DFT results

According to GGA-PBEsol, hexagonal RuZrAs (P-62m) (r2SCAN-optimized geometry) has a ballistic conductance per unit area across the (0001) plane of 0.734 ×10¹⁵ S/m², a ballistic conductance per unit area across the (10-10) plane of 0.272 ×10¹⁵ S/m², a ballistic conductance per unit area across the (11-20) plane of 0.271 ×10¹⁵ S/m² and a ballistic conductance per unit area across the (10-11) plane of 0.633 ×10¹⁵ S/m².